formula	space group	case	functional	remark	result
Sn₃Se₄Te₂	P3̄m1	-0.8% uniaxial strain along [11-20]	rVV10	-	lowest optical-branch frequency at the BZ center (negative for an imaginary mode) 19.40 cm⁻¹
SrTiSi2O7	Cmcm	-	DFT (PBEsol)	-	lowest optical-branch frequency at the BZ center (negative for an imaginary mode) 64.27 cm⁻¹; ⟨ε_∞⟩ 3.307; long-wavelength refractive index n_∞ averaged over polarisation directions 1.818
BaPb₃Se₄	Cmmm	-	HSE06 hybrid DFT	-	lowest optical-branch frequency at the BZ center (negative for an imaginary mode) -46.73 cm⁻¹
ordered Cd₀.₅Mg₀.₅S₀.₅Te₀.₅	Pmm2	-2.25% biaxial strain in the (100) plane	DFT (PBEsol)	doubtful: it relaxed to a cell whose proportions differ from the given one's by over 8%	lowest optical-branch frequency at the BZ center (negative for an imaginary mode) 48.38 cm⁻¹; ⟨ε_∞⟩ 6.304; long-wavelength refractive index n_∞ averaged over polarisation directions 2.511
PtS	P42/m	-	GFN1-xTB (tight binding)	-	lowest optical-branch frequency at the BZ center (negative for an imaginary mode) 60.60 cm⁻¹
Ti₂W	I4/mmm	+3% biaxial strain in the (001) plane	EAM (force field)	-	lowest optical-branch frequency at the BZ center (negative for an imaginary mode) 183.3 cm⁻¹
Pd₂P	Fm3̄m	-	DFT (PBEsol)	-	lowest optical-branch frequency at the BZ center (negative for an imaginary mode) 166.0 cm⁻¹; dimensionless electron–phonon coupling λ_el-ph 0.789; electron mean free path at 300 K 4.554 nm
CaSc₂Se₄	I422	-	PET-OMAD-S (machine-learned potential)	-	lowest optical-branch frequency at the BZ center (negative for an imaginary mode) -25.08 cm⁻¹
Ga₅AlP₆	P3m1	-	r2SCAN meta-GGA	-	lowest optical-branch frequency at the BZ center (negative for an imaginary mode) 51.49 cm⁻¹; orientation-averaged phonon thermal conductivity at 300 K 68.54 W/(m K); κ_lat ⊥ c at 300 K 78.52 W/(m K); average lattice thermal conductivity of the isotopically pure crystal at 300 K 71.92 W/(m K)
L12 Pt₃Ag	-	+0.8% uniaxial strain along [001]	PET-OMat-S (machine-learned potential)	-	lowest optical-branch frequency at the BZ center (negative for an imaginary mode) 108.7 cm⁻¹
ordered CaHf₀.₅Zr₀.₅Sb₂	P2/m	-	MACE-MPA-0 (machine-learned potential)	-	lowest optical-branch frequency at the BZ center (negative for an imaginary mode) 55.58 cm⁻¹
Pd8TeS	P-4	-	DFT (PBEsol)	-	lowest optical-branch frequency at the BZ center (negative for an imaginary mode) 63.26 cm⁻¹